First-principles data

* In-Zn-O in the amorphous phase (In:Zn at. ratio 2:1), O atom (bonded to 4 In; 3.82 Å from the defect) at an O vacancy (charge +2; the missing O was bonded to 3 In; nearest metals In at 2.2 Å, In at 2.2 Å, In at 2.8 Å, In at 3.3 Å and In at 3.6 Å): DFT-r2SCAN (remark: not checked against measurements; a learned potential made the glass; includes a lasting rearrangement of the glass; without the cell's charged background, about 0.2 eV higher per unit of positive charge; with the core hole its sign may differ) O 1s BE shift (initial state only) vs. mean O BE of the defect-free film 0.01 eV, defect-induced initial-state shift in the O 1s binding energy of the same atom -0.12 eV
* a-InGaZnO4 (low density, 4.75 g/cc), O atom (bonded to 1 In, 1 Ga and 1 Zn; 2.79 Å from the defect) at an O vacancy (charge +2; the missing O was bonded to 1 In, 1 Ga and 1 Zn; nearest metals In at 2.3 Å, Zn at 2.4 Å, Ga at 2.7 Å, Zn at 2.9 Å and Zn at 3.5 Å): LAK on r2SCAN geometries (remark: such values missed their lab check; a learned potential made the glass; includes a lasting rearrangement of the glass) ¹⁷O quadrupolar coupling constant C_Q 4.01 MHz
* near-interfacial V_O in an amorphous HfO2/InGaZn4O7 bilayer, both layers amorphous, 1.8 Å into the amorphous InGaZn4O7 from interface 1, total charge 0, reaction: the O vacancy + H2 → 2 H on its cations: r2SCAN+rVV10 (remark: one path at one site in one model; more than one step, with one saddle converged; not checked against measurements) transition-state energy, E_TS, with the bare neutral site and H2 in the gas phase as the energy zero 1.31 eV
* gaseous GeH2(NCMe), name: (acetonitrile)dihydridogermanium: binary-encounter-Bethe (BEB) theory on Hartree-Fock orbitals with an ωB97M-V threshold (remark: not checked against measurements) total EI cross section (8 eV) 0.132 Å², total EI cross section (10 eV) 0.975 Å², total EI cross section (12 eV) 1.95 Å², total EI cross section (15 eV) 3.30 Å², total EI cross section (20 eV) 5.55 Å², total EI cross section (30 eV) 8.69 Å²
* amorphous oxide with a metal composition of In:Ga:Zn = 5:1:3, nearest metal to an H on metal at an O vacancy holding one H (charge +1): HSE06 on r2SCAN geometries (remark: such values missed their lab check, which had only other elements; a learned potential made the glass; some sites aren't minima in HSE06; some sites include a lasting rearrangement of the glass) mean magnitude of the ¹¹⁵In quadrupolar coupling constant C_Q over 6 sites where that atom is In 249 MHz, ¹¹⁵In C_Q magnitude (min. of 6 In sites) 173 MHz, ¹¹⁵In nuclear quadrupole coupling constant C_Q (absolute value, maximum over 6 indium sites) 295 MHz, ¹¹⁵In NQCC (C_Q) magnitude scatter (1σ, N = 6 In sites) 48 MHz, size of the quadrupole coupling C_Q of ¹¹⁵In (mean over the 3 sites where it's bonded to 4 O and 1 H) 249 MHz, size of the quadrupole coupling C_Q of ¹¹⁵In (mean over the 3 sites where it's bonded to 5 O and 1 H) 249 MHz
* anatase titanium dioxide (#141), Sc_Ti, charge -1, atom: Ti with 6 O at 1.91 to 2.01 Å, 3.1 Å from the defect: DFT-r2SCAN net Bader charge on Ti in the ground state 2.32 e, Δq_Bader(Ti) relative to the pristine bulk -0.01 e
* gas-phase dissociation Ag(MeCp) → Ag + MeCp: r2SCAN-D4//ωB97X-D3(BJ) (remark: not checked against measurements) bond dissociation energy at 0 K 1.37 eV
* an extra Na atom in organosilicate glass (SiCOH) with one methyl group to each Si, Fermi level at mid-gap: r2SCAN+rVV10 on r2SCAN geometries (remark: not checked against measurements; the glass is a bond-switching model) preferred charge state 1 e
* LiNi2Si (Fm-3m), (110) top surface, current along [1-10], single crystal with fully diffuse surfaces: r2SCAN + a Boltzmann size-effect model (remark: not checked against measurements; its bulk resistivity comes from a calculation that missed its lab check) thin-film resistivity at 295 K and 5 nm thickness 12.4 μΩ cm, thin-film resistivity at 295 K and 10 nm thickness 9.39 μΩ cm, thin-film resistivity at 295 K and 20 nm thickness 7.78 μΩ cm
* WF6* → WF5* + F* on the Si-terminated tetragonal WSi2(112) surface: r2SCAN+rVV10//rev-vdW-DF2 (remark: the same calculation in rev-vdW-DF2 missed its lab check; the saddle is mainly another motion than the bond's breaking) E_a from the adsorbed reactant 0.08 eV, E_TS relative to the gas-phase reactant -1.36 eV
* Si monolayer on Ge(001)-(2×1), bare except at the reaction site, reaction Cl* + H* → HCl(g) (recombinative desorption) at neighbouring atoms of two dimers in one row (Si-Cl and Si-H), periodic surface cell, 2.56 nm²: r2SCAN+rVV10 (remark: a state with two lone dangling bonds may have a lower, spin-polarized form) difference in zero-point energy between the separated products and the reactant state (products minus reactant) -0.08 eV
* a free-standing (001) film of 6 cation layers cut from polar orthorhombic (Pca21) HfO2, polar axis c, with 1 HCl taken up on each face per 26 Å² cell, faces named by its polarization as cut: r2SCAN+rVV10 (remark: not checked against measurements; the film left that phase as it relaxed, and what it became depends on the search) mean cation–Cl bond length for 2-coordinate Cl on the positively polarized surface 2.61 Å, mean net Bader charge of Cl coordinated to 2 metal atoms at the positive polar face -0.66 e, mean cation–O bond length for 2-coordinate O on the positively polarized surface 1.98 Å, mean net Bader charge of O coordinated to 2 metal atoms at the positive polar face -1.22 e, mean cation–O bond length for 3-coordinate O on the positively polarized surface 2.08 Å, mean net Bader charge of O coordinated to 3 metal atoms at the positive polar face -1.29 e